Relaxed structures from a DFT study of the ligand transfer F* + SiCl2(CH3)2 → Cl* + SiFCl(CH3)2, which hands Cl to a top Hf atom (originally bonded to 6 F) on HfF4(-111)

They can include metastable forms and reference structures, such as a clean host or a free molecule. Learned potentials proposed many of the starting structures, and made any amorphous part.

A slab (C2Cl2F156H6Hf39Si), relaxed in r2SCAN+rVV10 with the first 69 atoms held:
206
Lattice="12.5099 0 0 -5.5877 14.193 0 0 0 32.5" pbc="T T F"
F 2.806 2.562 6
F 9.289 7.303 6.003
F 3.25 12.025 6.001
F 7.399 2.317 6.46
F 1.357 7.042 6.458
F 7.832 11.774 6.458
F 9.179 4.508 6.99
F 3.135 9.234 7.002
F -2.896 13.965 7
Hf 2.873 1.562 7.592
Hf 9.352 6.297 7.591
Hf 3.318 11.026 7.593
F 4.962 1.694 7.654
F -1.068 6.424 7.657
F 5.406 11.157 7.656
F 10.967 2.08 7.878
F 4.935 6.812 7.878
F -1.099 11.543 7.879
F 0.926 1.595 8.066
F 7.404 6.326 8.066
F 1.37 11.058 8.068
Hf 6.797 2.468 8.224
Hf 0.766 7.2 8.225
Hf 7.242 11.93 8.226
F 5.95 4.295 8.403
F -0.084 9.026 8.404
F 6.392 13.757 8.407
F 2.838 3.26 8.813
F 9.318 7.992 8.816
F 3.283 12.723 8.813
F 7.476 0.687 8.967
F 1.449 5.42 8.967
F 7.925 10.15 8.967
F 8.323 3.148 9.326
F 2.291 7.88 9.329
F -3.742 12.61 9.329
F 3.163 0.768 9.55
Hf 11.789 1.54 9.489
F 9.638 5.498 9.549
Hf 5.758 6.271 9.489
Hf -0.275 11.001 9.49
F 3.607 10.232 9.551
F 9.937 0.584 9.859
F 3.909 5.311 9.859
F -2.126 10.045 9.86
F 5.786 2.323 10.029
F 0.604 3.093 10.028
F -0.245 7.053 10.029
F 7.082 7.824 10.027
F 6.231 11.78 10.029
F 1.05 12.554 10.03
F 10.603 3.17 10.136
F 4.571 7.9 10.135
F -1.461 12.632 10.136
F 0.861 0.434 10.394
F 7.336 5.162 10.395
F 1.303 9.893 10.395
Hf 2.266 4.192 10.596
Hf 8.743 8.924 10.597
Hf 2.71 13.655 10.597
F 3.833 2.986 11.087
Hf 9.09 4.203 11.057
F -2.197 7.72 11.088
Hf 3.058 8.934 11.057
F 4.281 12.452 11.087
Hf -2.975 13.665 11.057
F 6.87 0.623 11.476
F 0.838 5.354 11.476
F 7.316 10.086 11.477
F 11.548 1.491 11.616
F 5.511 6.219 11.617
F -0.529 10.939 11.62
F 4.4 0.501 11.701
F -1.63 5.228 11.69
F 4.84 9.965 11.7
F 7.499 3.021 11.785
F 1.463 7.758 11.785
F -4.568 12.487 11.786
Hf 5.533 2.192 12.04
Hf -0.5 6.922 12.038
Hf 5.979 11.65 12.047
F 9.229 0.406 12.234
F 3.198 5.132 12.241
F -2.84 9.86 12.246
F 1.703 3.044 12.292
F 8.18 7.78 12.294
F 2.152 12.51 12.305
F 2.08 0.618 12.65
F 9.874 3.015 12.584
F 8.55 5.345 12.648
F 3.838 7.742 12.583
F -2.2 12.466 12.584
F 2.521 10.072 12.658
F 5.912 13.547 12.846
F 5.466 4.086 12.852
F -0.575 8.811 12.872
Hf 10.635 1.265 13.443
F 3.924 2.249 13.425
F -2.108 6.957 13.404
F 4.368 11.711 13.432
Hf 4.603 5.999 13.454
Hf -1.438 10.721 13.462
F 0.12 1.548 13.844
F 6.298 1.575 13.818
F 0.274 6.321 13.819
F 6.592 6.287 13.841
F 0.556 11.015 13.843
F 6.737 11.005 13.814
Hf 2.056 2.115 14.172
Hf 8.535 6.848 14.165
Hf 2.501 11.561 14.182
F 8.714 1.538 14.309
F 2.689 6.274 14.319
F -3.353 10.989 14.337
F 1.416 4.049 14.502
F 7.868 8.769 14.525
F 1.86 13.497 14.537
F 10.746 2.773 14.934
F 4.709 7.522 14.94
F -1.328 12.255 14.929
F 2.677 0.238 14.993
F 9.183 4.971 14.989
F 3.145 9.695 15.008
F 10.742 0.116 15.147
F 4.725 4.85 15.172
F -1.331 9.594 15.198
Hf 7.219 1.141 15.64
Hf 1.185 5.874 15.638
F 3.468 2.505 15.742
F -2.562 7.268 15.686
Hf 7.652 10.604 15.667
F 5.324 0.178 15.78
F -0.693 4.895 15.761
F 5.759 9.653 15.827
F 3.904 11.972 15.751
F 1.03 2.118 16.009
F 7.528 6.8 16
F 1.467 11.535 16.009
F 6.498 12.238 16.02
F 6.023 2.727 16.104
F -0.026 7.446 16.114
F 2.67 4.742 16.44
F 8.712 0.04 16.469
F 8.617 2.579 16.534
Hf 10.112 3.957 16.506
F 2.57 7.315 16.548
Hf 4.076 8.676 16.545
F -3.407 9.447 16.497
Hf -1.968 13.422 16.51
F -3.438 12.037 16.56
Hf 4.388 3.832 17.112
Hf -1.664 8.532 17.132
Hf 4.847 13.294 17.086
F 12.145 0.228 17.314
F 11.385 2.604 17.445
F 6.117 4.929 17.357
F 5.356 7.306 17.423
F 0.079 9.648 17.369
F -0.687 12.061 17.426
F 2.091 0.243 17.46
F 8.581 4.921 17.467
F 2.549 9.705 17.472
F 6.867 0.877 17.64
F 0.855 5.601 17.636
F 7.292 10.423 17.665
Hf 7.302 6.532 18.046
F 9.212 7.332 18.046
F 4.352 0.181 18.143
Hf 0.787 1.817 18.052
F 2.607 2.709 18.088
F -1.644 4.934 18.112
Hf 1.208 11.261 18.059
F 2.988 12.195 18.094
F 4.789 9.577 18.226
F 5.589 11.981 18.442
F 10.012 0.18 18.61
F 5.182 2.586 18.626
F 3.937 4.971 18.561
F -2.086 9.687 18.578
F -0.782 7.335 18.652
F 7.083 8.358 18.96
F 0.411 3.58 19.217
F 0.798 13.044 19.223
Hf 5.87 0.829 19.467
Hf -0.129 5.563 19.472
Hf 6.307 10.257 19.525
F 0.707 0.931 19.711
F 7.242 5.693 19.722
F 1.232 10.426 19.747
F 7.391 1.507 20.351
F 1.361 6.229 20.399
Cl -4.337 11.186 20.566
F 5.578 9.12 20.841
F 5.047 11.578 20.773
H 2.867 13.505 20.804
F 4.66 0.639 20.899
F -1.386 5.337 20.855
H 11.325 0.262 21.307
H 2.24 12.018 21.563
C 2.851 12.909 21.72
Si 4.585 12.473 22.106
C 5.79 13.845 22.212
H 6.81 13.473 22.315
H 2.403 13.51 22.513
H 11.153 0.286 23.071
Cl 4.749 11.169 23.656
